Simulation summary

r²SCAN+rVV10 predicts that a rearranged form of hydroxylated hexagonal La2O3(0001), with OH, after replacing 0.8 OH per nm² by Br (1.20 nm² cell) (remark: from a provisional projection) has a Br-La ICOHP (avg.), added Br attached to 3 La of -1.57 eV and a mean Br-La bond order (ICOBI) for added Br bonded to 3 La of 0.27.

a collision-limit estimate on CCSD(T)//PBE0-D3(BJ) predicts that the gas-phase reaction Si(NMe2)3(NEtMe) → Si(NMe2)3 + NEtMe (remark: not checked against measurements) has an upper bound on log10(k∞/s⁻¹) at 200 °C of -24.5, an upper bound on log10(k∞/s⁻¹) at 300 °C of -16.5 and an upper bound on log10(k∞/s⁻¹) at 400 °C of -10.9.

r²SCAN+rVV10 gives one Rh atom adsorbed on a freestanding 1H-MoS2 monolayer bearing one upper-surface V_S, at 6% biaxial tension (adsorbed state for incidence from below) (remark: this method missed its lab check) an atom height above the monolayer mid-plane of -1.33 Å.

r²SCAN ΔSCF on r²SCAN+rVV10 geometries gives a C atom (bonded to 3 H and Si; one of 3 alike) of intact adsorbed SiHMe3 on clean C54-TiSi2(001) (adsorbed at an areal density of 0.64/nm²) (remark: not checked against measurements; the thin slab distorts; the surface is metastable, as it has a lower form; at best metastable, as a reacted form is lower; the hole is probably overscreened in this small cell) a core-level C 1s binding-energy shift (relative to C bonded to 3 H and Si in gaseous SiHMe3, after adding the adsorbate-free surface's work function) of -1.13 eV and a final-state (screening) part of the C 1s shift (relative to C bonded to 3 H and Si in gaseous SiHMe3, after adding the adsorbate-free surface's work function) of -1.75 eV.

r2SCAN gives an In atom (bonded to 5 O; to 6 O without the defect; 2.66 Å from the defect) at an O vacancy (charge +2; the missing O was bonded to 3 In and 1 Ga; nearest metals In at 2.4 Å, In at 2.4 Å, In at 2.7 Å, Ga at 3.0 Å and Ga at 3.5 Å) in amorphous oxide of In and Ga in the atomic ratio 3:1 (remark: not checked against measurements; a learned potential made the glass; includes a lasting rearrangement of the glass; without the cell's charged background, about 0.2 eV higher per unit of positive charge; with the core hole its sign may differ) an In 1s binding energy shift without final-state effects, relative to the In average in the defect-free film of 0.17 eV and an In 1s binding energy shift in the initial-state approximation, relative to the same atom without the defect of 0.12 eV.

scalar-relativistic PBE0 predicts that the isolated neutral Br–Os diatomic system (energies in the center-of-mass system, collision at zero impact parameter, lowest state found) (remark: not checked against measurements; lacks spin-orbit coupling, which matters here) has a closest-approach distance at 1 eV of 1.821 Å, a closest-approach distance at 3 eV of 1.752 Å, a closest-approach distance at 10 eV of 1.610 Å, a closest-approach distance at 30 eV of 1.414 Å and a closest-approach distance at 100 eV of 1.162 Å.

r2SCAN predicts that the noncentrosymmetric orthorhombic Pca2₁ polymorph of ZrO2 (coherent (nucleation-free) switching via the tetragonal phase, (111) film, -3% biaxial strain) (remark: the same calculation in r2SCAN+rVV10 missed its lab check; the tetragonal structure is distorted; real films switch at far lower fields) has an intrinsic coercive field for forward switching, from the steepest slope of the energy path of 11.4 MV/cm and an intrinsic coercive field for backward switching, from the steepest slope of the energy path of 11.4 MV/cm.

rev-vdW-DF2 predicts that the formation of CHCHCHC* and adsorbed atomic carbon from CCHCHCHC* on rhodium (111) precovered with N at an areal density of 4.0 at./nm² (supercell area of 1.01 nm²) has a r‡(C–C), breaking bond of 2.38 Å, a modulus of the imaginary harmonic frequency of the transition structure on a rigid slab of 124 cm⁻¹, a net Bader charge on the adsorbate in the activated complex of -0.63 e and a zero-point vibrational energy correction to the forward reaction barrier of -0.06 eV.

harmonic transition-state theory on r²SCAN+rVV10//rev-vdW-DF2 gives the reaction Si3H8* → SiH3SiH2SiH2* + H* on Si-terminated hexagonal MoSi2(10-11) (remark: the same calculation in rev-vdW-DF2 missed its lab check on barriers; the saddle has no imaginary mode on a rigid slab; the saddle is mainly another motion than the bond's breaking) a log10 of the rate constant of the forward reaction in s⁻¹ at 200 °C of 9.0, a log10 of the rate constant of the forward reaction in s⁻¹ at 300 °C of 9.6, a log10 of the rate constant of the forward reaction in s⁻¹ at 400 °C of 9.9 and a base-10 logarithm of the reactive sticking coefficient at 300 °C of -2.8.

HSE06+rVV10 on r²SCAN+rVV10 geometries gives one Ir atom on free-standing monolayer 1H-MoS2 with two S vacancies, one in each face and as close as they can be, at 4% biaxial tension (remark: the same calculation in r2SCAN+rVV10 missed its lab check) an Eb at the lowest-energy site, relative to the free atom (positive = bound) of 7.25 eV, a saddle-point energy for permeation relative to the free atom of -6.70 eV, a ΔE at the most stable site, relative to an adatom on the defect-free sheet of -3.98 eV and an energy change from an adatom on the pristine sheet to the transition state for crossing the sheet of -3.43 eV.

r²SCAN+rVV10 gives copper (111) surface, bare before adsorption, with 18.2 × 10¹⁴ S atoms/cm² adsorbed (0.66 nm² supercell) (remark: a rebuilt layer, which a real surface needn't reach; this method missed its lab check on level shifts) a work function (WF) of 5.69 eV and a change in work function from the unmodified surface of 0.74 eV.

B2GP-PLYP-D3(BJ)//ωB97X-D3(BJ) gives the gas-phase dissociative ionization e⁻ + nBuNH2 → NH2CH2CH2 + C2H5⁺ + 2 e⁻ (parent molecule: butylamine) (remark: this method's mean absolute error is over its lab check's limit) a reaction threshold energy from thermochemistry at 0 K of 11.71 eV.